r²SCAN gives Sb substituting for Te (site 6 of 8) in Cd3Zn5Te8 (Cm) (1 in 24) a ΔE_sub of 1.66 eV.
HSE06 predicts that a neutral vacant nitrogen site (site 2 of 4) in CHf4N4Nb (#160) (pure-element reservoirs, 30-atom supercell) (remark: doubtful: it includes the strain energy of another functional's geometry) has an energy of formation of 2.10 eV.
HSE06 gives gallium at the gold position (5-fold site) in AlAu3Sr2Zn4 (#21) (site fraction 1/9) (remark: doubtful: the cells may differ in a second way, such as a distortion that only some of them made, so their differences needn't come from the stated change) a N(E) within ~0.4 eV of E_F of 0.378 states/eV per atom.
PBEsol gives a (10-10)-oriented C14 Laves phase Cd2Yb surface (t_film = 15.4 Å) an electron work function of 3.31 eV.